Calculated properties

crystal	functional	minimum Cu-Cu distance [Å]
the Σ27 (552)[1-10] symmetric tilt grain boundary in fcc Cu	r²SCAN	2.35